Simulation summary

crystal	space group	case	method	remark	isotropic ²⁹Si hyperfine coupling a [MHz]	axial ²⁹Si hyperfine coupling b (A∥ = a + 2b) [MHz]
4H-SiC	P6_3mc	complex formed by C on the Si site and vanadium incorporated on the Si sublattice, 4H polytype, charge -1, spin 1, on the quasi-cubic site of Si and the quasi-cubic site of Si, about C1 symmetry, nucleus: Si with 4 C at 1.85 to 1.90 Å, 3.03 Å from the atom with the most spin	r²SCAN on HSE06 geometries	the isotropic part lacks core polarization	-19.5	-0.75
zinc-blende SiGe	-	Ag incorporated on the Si sublattice, an ordered alloy, charge 0, spin 1/2, about Cs symmetry, nucleus: Si with 4 Ge at 2.40 to 2.42 Å, 2.4 Å from the atom with the most spin, mean of 2 alike	r²SCAN on HSE06 geometries	not the lowest state that a search found; not HSE06's ground state; may be spin-contaminated; sensitive to the k-mesh; rough, as it's sensitive to the k-mesh; the isotropic part lacks core polarization	14.4	2.45
β-Si3N4	P63/m	Ge on Si's site next to P on Si's site, charge 0, spin 1/2, about C1 symmetry, nucleus: Si with 4 N at 1.72 to 1.74 Å, 5.93 Å from the atom with the most spin	r²SCAN on HSE06 geometries	this charge is never the stable one; the isotropic part lacks core polarization	-29.7	-1.56
Si	-	Au–Mn complex (Au_Si–Mn_i), charge +1, spin 3/2, about C3v symmetry, nucleus: Si with 4 Si at 2.34 to 2.35 Å, 4.84 Å from the atom with the most spin, mean of 3 alike	DD-PBE0 on HSE06 geometries	may be spin-contaminated; sensitive to the k-mesh; the isotropic part lacks core polarization	-8.03	-0.87
zircon-type HfSiO4	-	Si–Si complex (Si_Hf–Si_Hf), charge -1, spin 1/2, about C1 symmetry, nucleus: Si with 4 O at 1.67 to 2.07 Å, part of the defect and with the most spin	DD-PBE0 on HSE06 geometries	this charge is never the stable one; the isotropic part lacks core polarization	-1653	-56.7
HfO2	Pca2_1	La–Si complex (La_Hf–Si_Hf), charge 0, spin 1/2, about C1 symmetry, nucleus: Si with 4 O at 1.66 to 1.70 Å, part of the defect, 3.01 Å from the atom with the most spin	r²SCAN on HSE06 geometries	a lower, rearranged state exists; the electron may be partly the host's own; the isotropic part lacks core polarization	13.3	-0.36
α-quartz SiO2	P3_221	Mg–Li complex (Mg_Si–Li_i), charge +1, spin 1, about C2 symmetry, nucleus: Si with 4 O at 1.60 to 1.64 Å, 3.3 Å from the atom with the most spin, mean of 2 alike	PBEsol on HSE06 geometries	the ground state is unsure; the isotropic part lacks core polarization	0.69	-0.21
hexagonal BN	-	Be–Si complex (Be_B–Si_B), at the measured lattice, charge +1, spin 1/2, about C1 symmetry, nucleus: Si with 4 N at 1.63 to 1.99 Å, part of the defect, 4.06 Å from the atom with the most spin	PBEsol on HSE06 geometries	the isotropic part lacks core polarization	2.46	-0.13
Si2N2O	Cmc21	C on N's site next to C on N's site, charge 0, spin 1, about C1 symmetry, nucleus: Si with 1 O at 1.62 Å, 1 N at 1.72 Å and 2 C at 1.81 to 1.82 Å, 1.82 Å from the atom with the most spin	DD-PBE0 on HSE06 geometries	the isotropic part lacks core polarization	32.9	-1.12